First-principles data

With r²SCAN+rVV10, we obtain for one HF molecule in glassy SiO2 (at one cell's bottleneck, in a ring of 10 Si and 10 O atoms, centred 2.52 Å from the nearest atom of the undisturbed glass, closest contact H to O 2.42 Å) (remark: not checked against measurements; a learned potential made the glass; a lower path may be missing) a permeation barrier (highest point on the lowest-barrier path through the glass, relative to the free gas) of -0.26 eV, a diffusion barrier (highest point on the lowest-barrier path through the glass, relative to the lowest-energy site) of 0.22 eV and a ZPE correction to the activation energy of permeation of 0.03 eV.